DFT results

- Co₄SiGe in P6̄m2: WC (remark: doubtful: it includes the strain energy of another functional's geometry) formation enthalpy -0.3 eV per atom
- Zn₇S₄Se₃ in R3m: TPSS (remark: doubtful: it includes the strain energy of another functional's geometry) formation enthalpy -0.7 eV per atom
- Cd₂Hg₂STe₃ in Pm: DFT (PBEsol) formation enthalpy -0.3 eV per atom
- InB₅As₆ in Amm2: PET-MAD-S 1.6 (machine-learned potential) (remark: doubtful: it includes the strain energy of another functional's geometry) formation enthalpy 0.4 eV per atom
- Fe₅Ni in C2/m: DFT (PBEsol) formation enthalpy 0.0 eV per atom
- AlIn2GaS6 in R3: MACE-MPA-0 (machine-learned potential) formation enthalpy -0.6 eV per atom
- SnGeSiO6 in Cc: DFT (r2SCAN) formation enthalpy -2.2 eV per atom
- PbSrRu2O6 in Imm2: DFT (PBE) formation enthalpy -1.4 eV per atom
- Tl2Te5 in I4/m: MACE-MPA-0 (machine-learned potential) formation enthalpy -0.1 eV per atom
- fluorite-type LaH2 in Fm-3m, started as fluorite: DFT (PBEsol) formation enthalpy -0.7 eV per atom [measured: formation enthalpy -208 kJ/mol (298 K)]
- CuAl3 in Cmmm: DFT (r2SCAN) formation enthalpy 0.0 eV per atom
- FeNi₅ in P3̄m1: DFT (PBE) formation enthalpy 0.0 eV per atom
- InGa₂AlSb₄ in Cm: DFT (r2SCAN) formation enthalpy -0.2 eV per atom
- HfTiN2 in P4/mmm: DFT-LDA formation enthalpy -2.2 eV per atom
- half-Heusler NiZnSb: PET-OMat-S (machine-learned potential) formation enthalpy -0.2 eV per atom
- Ni₂AlSb in P4mm: DFT (PBE) formation enthalpy -0.2 eV per atom